| crystal | symmetry | system | functional | remark | result | observed |
|---|---|---|---|---|---|---|
| Al1 As2 In5 P4 | P3m1, #156 | - | DFT-HSE06 | - | lowest optical phonon at the zone centre (negative if imaginary) 33.99 cm⁻¹ | - |
| ZrVGa intermetallic | I4/mmm, #139 | - | DFT-r2SCAN | - | volume 17 Å³/atom | - |
| Cd2 Mg1 Pb1 S1 Se3 | Pm, #6 | - | r2SCAN+SOC | - | calculated band gap 0.9 eV | - |
| scandium tin nitride (Sc2SnN) | Immm, #71 | - | DFT-r2SCAN | - | density of states within about 0.2 eV of the Fermi level 1.033 states/eV per atom; mean Fermi velocity 2.733 10⁵ m/s | - |
| Ba4Sr6PdPt intermetallic | C2/m, #12 | - | DFT-HSE06 | - | volume 52 Å³/atom | - |
| Hf2Zr3TiN6 | P-62m | - | SCAN | - | volume 11 Å³/atom | - |
| ordered WGe0.25Si1.75 | Pmm2, #25 | - | DFT-PBEsol | - | volume 14 Å³/atom | - |
| Ge5SSe2Te2 | R3m | - | DFT-PBEsol | without LO-TO splitting | highest zone-center phonon 216 cm-1 | - |
| Ge1 Se2 | C222_1, #20 | - | DFT-r2SCAN | - | lowest optical phonon at the zone centre (negative if imaginary) -32.56 cm⁻¹; mean electronic relative permittivity 6.916; long-wavelength refractive index (mean over directions) 2.630 | Ge1 Se2 (phase not stated): refractive index = 2.83 (at 589 nm, middle principal value) |
| HfH2S2 | C2/m | - | DFT (LDA) | - | calculated band gap 1.2 eV | - |
| Cd4 Hg1 Se2 Te3 | R3m, #160 | - | optB88-vdW | doubtful: it includes the strain energy of another functional's geometry | formation energy -0.4 eV/atom | - |
| BeCuAlSe3 | Cm | - | MVS | doubtful | hole mass (harmonic mean over directions) 1.027 m_e | - |
| thortveitite-type In2Si2O7 | - | uniaxial strain ∥ [001]: -1% | DFT-HSE06 | - | longest distance from O to its first shell of neighbours 1.632 Å; mean transverse strain 0.343 % | - |
| Br2 Co1 F2 K2 | C2/m, #12 | +2% equibiaxial strain in (001), other strain components zero | DFT-PBEsol | - | magnetic moment 0.4 μB/atom | - |
| lead cadmium selenide (Pb3CdSe4) | C2/m, #12 | - | DFT-r2SCAN | - | hole mass (harmonic mean over directions) 0.251 m_e | - |
| NbIrRhPt | Pmmm | - | vdW-DF3-opt2 | - | volume 15 Å³/atom | - |
| La6 N1 O1 Sn2 | Fm-3m, #225 | - | DFT-PBEsol | - | bulk modulus 77 GPa | - |
| BaSrBi2S5 | Cm | - | DFT-PBEsol | - | mean electronic relative permittivity 9.723; long-wavelength refractive index (mean over directions) 3.118 | - |
| CdSbO2F | P21/m | - | SevenNet-l3i5+D3(BJ) (machine-learned potential) | - | volume 16 Å³/atom | - |
| Au2 Cs2 S3 Se1 Zr1 | P1, #1 | - | optB88-vdW | - | formation energy -1.1 eV/atom | - |
| TaWRu6 intermetallic | P4/mmm, #123 | - | DFT-PBEsol | without LO-TO splitting | highest zone-center phonon 208 cm-1 | - |
| Pb2 S2 Se1 Sn2 Te1 | Pm, #6 | ε = +2.4% along [100], all other strain components zero | r2SCAN+rVV10 | - | energy relative to the unstrained cell 2.020 meV/atom; uniaxial stress, positive in tension 0.914 GPa | - |
| CuZnCl3 | Cmc21 | - | r2SCAN+D3(BJ) | without LO-TO splitting | highest zone-center phonon 316 cm-1 | - |
| Be2 S3 Se2 Zn3 | R3m, #160 | - | DFT-PBEsol | - | lowest optical phonon at the zone centre (negative if imaginary) 47.12 cm⁻¹; mean electronic relative permittivity 6.192; mean lattice thermal conductivity at 300 K 18.32 W/(m K); lattice thermal conductivity across the c axis at 300 K 21.44 W/(m K); mean lattice thermal conductivity at 300 K with a single isotope of each element 19.67 W/(m K); long-wavelength refractive index (mean over directions) 2.488 | - |